DFT results

| compound | space group | system | method | result | experiment |
|---|---|---|---|---|---|
| triclinic Nb₂Sb₃S₄ | P1̄ | (001)-oriented surface | r2SCAN+D4 | surface energy σ 0.15 J/m² | - |
| CdGa2SiP4 | I-42m | (102) surface, slab: large | the study of adsorption in HSE06 (starting from r2SCAN's structures) | H adsorption energy (HSE06) -0.18 eV | - |
| monoclinic BeGaSiN₃ | P2₁ | - | HSE06 | formation energy -1.02 eV atom⁻¹ | - |
| trigonal In₂₅Se₂₄ | P3̄1m | - | r2SCAN+rVV10 | theoretical energy gap 0.00 eV | - |
| BeAl2SnN4 | Pmn21 | (100) surface | r2SCAN | surface energy σ 2.14 J/m² | - |
| triclinic silver(I) telluride | P1 | - | r2SCAN+rVV10 | mass per unit volume 8.07 g/cm³; cohesive energy (E_coh) 3.00 eV atom⁻¹ | Ag2Te (III, hessite, monoclinic, P21/c): density = 8.405 g/cm³ (298 K, natural mineral); Ag2Te (P21/c): cohesive energy = 2.82 eV per atom (heats of formation) |
| cubic LiRhZnSn | F4̄3m | - | r2SCAN+rVV10 | formation energy -0.46 eV atom⁻¹ | - |
| hexagonal vanadia | P6₃/m | - | r2SCAN+D4 | elastic shear modulus 24 GPa; E-modulus 59 GPa | - |
| cubic Ba₂AuAs | Fm3̄m | elements: metals | r2SCAN | formation energy E_f of the most favorable swap defect between two different elements 1.05 eV | - |
| rhombohedral Zn₆Be₂₁GeTe₂₈ | R3 | - | r2SCAN | volume per atom 24.4 Å3/atom | - |
| orthorhombic Mg₇Zn₄RuF₂₄ | Pmmm | - | r2SCAN | elastic shear modulus 44 GPa; E-modulus 116 GPa | - |
| orthorhombic La₅As₄Se | Immm | - | r2SCAN+rVV10 | formation energy -1.96 eV atom⁻¹ | - |